Simulation summary

Calculations on Cd₂Zn₃Se₃Te₂ in R3m, #160 with M06 yield a calculated lowest direct band-gap energy E_dir of 1.216 eV.
Calculations on BeCdHgSe₃ in P3m1, #156 (+0.5% biaxial strain in the (0001) plane) with HSE06 yield a calculated lowest direct band-gap energy E_dir of 1.229 eV, a direction-averaged hole mass mh (harmonic mean) of 0.264 m₀, a strain energy per atom of 0.269 meV atom⁻¹ and an average in-plane stress (σxx + σyy)/2 (tensile > 0) of 0.424 GPa.